DFT results

crystal; symmetry; system; functional; result
ordered Ga0.5Al0.5Sb; No. 160; -; PET-OMat-S (machine-learned potential); "Voigt–Reuss–Hill shear modulus 29.03 GPa; Hill Young's modulus EH 72.43 GPa; C11 91.29 GPa; C12 28.61 GPa; C13 23.44 GPa; C33 97.18 GPa"
HfZrO4; P21; +2.4% biaxial strain in the (001) plane; PBEsol; mean atomic volume 11.5 Å³ per atom